At the r²SCAN+rVV10 level, pyridine adsorbed on bare W(110) (coverage 0.88 per nm², intact) shows a closest bonding distance of adsorbate C to surface W of 2.19 Å, a closest bonding distance of adsorbate H to surface W of 2.22 Å, a closest bonding distance of adsorbate N to surface W of 2.08 Å, a largest change in carbon-nitrogen bond length on adsorption of 0.081 Å, a largest change in d(C–C) from the free to the adsorbed molecule of 0.071 Å and a largest change in carbon-hydrogen bond length on adsorption of 0.031 Å.